DFT results

Crystal & Symmetry & Case & Method & CBM effective mass [mₑ] \\
\hline
Be$_7$HgSi$_8$As$_4$P$_{12}$ & #1 & carriers: electrons & HSE06 with spin-orbit coupling where it matters, over all directions & 0.44 \\
calcite-type GaBO3 & R-3c & - & r²SCAN+rVV10 & 0.59 \\
natisite-type Li$_2$TiSiO$_5$ & - & - & r²SCAN+rVV10 & 2.94 \\
BaSb$_2$O$_6$ & #162 & - & HSE06 with spin-orbit coupling where it matters, over all directions & 0.44 \\
ZnBeSi$_2$N$_4$ & #7 & - & HSE06 with spin-orbit coupling where it matters, over all directions & 0.42 \\
LiNbF$_6$ & #148 & - & r²SCAN+rVV10 & 17.62 \\
Sr$_2$GeS$_4$ & #40 & - & r²SCAN, without spin-orbit coupling, over all directions & 0.63 \\
Hg$_3$BeSe$_4$ & #121 & - & r²SCAN+rVV10, without spin-orbit coupling, over all directions & 0.05 \\